{"formula": "SnSe2(0001) (P-3m1) with an InTe(111) (Fm-3m) overlayer", "xc": "r2SCAN+rVV10", "shortest distance across [Å]": 2.59, "interface dipole [eV]": -1.20}
{"formula": "P63/mmc Zr(0001) on P-3m1 Ge2Sb2Te5(0001)", "xc": "r2SCAN+rVV10", "shortest distance across [Å]": 2.76, "interface dipole [eV]": 0.02}
{"formula": "SrAs(10-10) (P-62m) with a TaN(10-10) (P-6m2) overlayer", "xc": "r2SCAN+rVV10", "shortest distance across [Å]": 1.98, "interface dipole [eV]": 2.60}
{"formula": "ScAl3N4(010) (Cm) [wurtzite (11-20)] with a Pd3B(010) (Pnma) overlayer", "xc": "r2SCAN+rVV10", "shortest distance across [Å]": 2.10, "interface dipole [eV]": 0.65}
{"formula": "CaTa4O11(10-12) (P6_322) with a Sn(110) (I4_1/amd) overlayer", "xc": "r2SCAN+rVV10", "shortest distance across [Å]": 2.16, "interface dipole [eV]": 0.55}
{"formula": "SnSb2Te4(0001) (R-3m) with a ScRh3(110) (Pm-3m) overlayer", "xc": "r2SCAN+rVV10", "shortest distance across [Å]": 2.55, "interface dipole [eV]": -0.13}
{"formula": "Cu2ZnGeS4(110) (I-42m) with a Na(110) (Im-3m) overlayer", "xc": "r2SCAN+rVV10", "shortest distance across [Å]": 2.69, "interface dipole [eV]": -2.07}
{"formula": "Cu2MgSiSe4(010) (Pmn2_1) with a TaB2(10-12) (P6/mmm) overlayer", "xc": "r2SCAN+rVV10", "shortest distance across [Å]": 2.08, "interface dipole [eV]": -0.39}
{"formula": "Fm-3m Au(110) on Pnma LaScO3(001)", "xc": "r2SCAN+rVV10", "shortest distance across [Å]": 2.15, "interface dipole [eV]": 0.81}
{"formula": "GaSb(110) (F-43m) with a PdSi(111) (Pnma) overlayer", "xc": "r2SCAN+rVV10", "shortest distance across [Å]": 2.56, "interface dipole [eV]": 0.08}
{"formula": "CaWO4(001) (I4_1/a) with a Nb3Si(100) (P4_2/n) overlayer", "xc": "r2SCAN+rVV10", "shortest distance across [Å]": 1.98, "interface dipole [eV]": -0.20}
{"formula": "Fd-3m ZrW2(100) on Pnma PrScO3(100)", "xc": "r2SCAN+rVV10", "shortest distance across [Å]": 2.11, "interface dipole [eV]": 0.78}
{"formula": "R-3m Ti5Al2C3(0001) on Pmc21 InGaN2(100) [wurtzite (11-20)]", "xc": "r2SCAN+rVV10", "shortest distance across [Å]": 1.95, "interface dipole [eV]": 1.20}
{"formula": "P6/mmm TaB2(10-12) on F-43m CdTe(110)", "xc": "r2SCAN+rVV10", "shortest distance across [Å]": 2.33, "interface dipole [eV]": -0.02}
{"formula": "PbF4(001) (I4/mmm) with a C(111) (Fd-3m) overlayer", "xc": "r2SCAN+rVV10", "shortest distance across [Å]": 1.37}
{"formula": "P4/nmm Ta2Se(001) on I222 Ag2BaSnS4(001)", "xc": "r2SCAN+rVV10", "shortest distance across [Å]": 3.05, "interface dipole [eV]": -0.31}
{"formula": "Pm-3n Mo3Si(100) on P42/mnm Bi2MgO6(100)", "xc": "r2SCAN+rVV10", "shortest distance across [Å]": 1.79, "interface dipole [eV]": -1.65}
{"formula": "Pm-3m ScPd3(100) on Pnma CuSbS2(001)", "xc": "r2SCAN+rVV10", "shortest distance across [Å]": 2.48, "interface dipole [eV]": 0.59}
{"formula": "TeO2(101) (P4_12_12) with a ThP(100) (Fm-3m) overlayer", "xc": "r2SCAN+rVV10", "shortest distance across [Å]": 2.15, "interface dipole [eV]": -0.87}
{"formula": "P63/mmc Hf(10-10) on F-43m BN(110)", "xc": "r2SCAN+rVV10", "shortest distance across [Å]": 2.10, "interface dipole [eV]": -1.10}
{"formula": "HoN(100) (Fm-3m) with a NiGe(001) (Pnma) overlayer", "xc": "r2SCAN+rVV10", "shortest distance across [Å]": 1.97, "interface dipole [eV]": 1.88}
{"formula": "SiO2(100) (P4_12_12) with a RhTe(10-10) (P6_3/mmc) overlayer", "xc": "r2SCAN+rVV10", "shortest distance across [Å]": 2.00}
{"formula": "TlInSe2(211) (I4/mcm) with a Zr3Te(100) (I-4) overlayer", "xc": "r2SCAN+rVV10", "shortest distance across [Å]": 2.51, "interface dipole [eV]": -1.16}
{"formula": "MgSc2S4(110) (Fd-3m) with a Ca(110) (Fm-3m) overlayer", "xc": "r2SCAN+rVV10", "shortest distance across [Å]": 2.69, "interface dipole [eV]": -1.28}